{"compound": "tetragonal In2TeSe", "space_group": "P4/mmm, No. 123", "system": "neutral Se self-interstitial, simulation box of 32 atoms", "method": "LDA", "DOS within ~0.4 eV of EF [states/eV per atom]": 0.408}
{"compound": "Cd2HgSTe2", "space_group": "Imm2", "system": "(010) surface, 8.9 Å film", "method": "PBEsol", "valence band maximum below the vacuum level [eV]": 5.3}
{"compound": "Sc6InGaN8", "space_group": "Immm", "method": "r2SCAN+SOC", "remark": "doubtful: it includes the strain energy of another functional's geometry", "formation energy [eV/atom]": -1.6}
{"compound": "monoclinic IrCoGeSi (001)", "space_group": "P2_1, No. 4", "system": "slab thickness = 9.6 Å", "method": "PBE", "average distance from each atom to its closest neighbor [Å]": 2.338, "vertical distance between the film's topmost and bottommost nuclei [Å]": 8.856, "minimum nearest-neighbour distance [Å]": 2.246}